r2SCAN ΔSCF on r2SCAN+rVV10 geometries predicts that an F atom (in ClF2; bonded to Cl; F-Cl 1.64 Å) of reacted ClF3 (split into ClF2HO (with OH from the slab, with no bond to the surface) and F (on Si)) on (101) face of alpha-cristobalite SiO₂ carrying 4.9 hydroxyls per square nanometre as single silanols (adsorbate coverage of 0.61 per nm²) (remark: not checked against measurements; other products may be lower; less sure, as electrons probably drifted into a level that the hole pulls down) has a F 1s binding energy minus the mean 1s binding energy of the inequivalent F atoms bonded to Cl in gaseous ClF₃ of -0.76 eV and a final-state (screening) part of the F 1s shift (relative to F bonded to Cl in gaseous ClF3, the mean over its unlike such atoms) of -0.94 eV.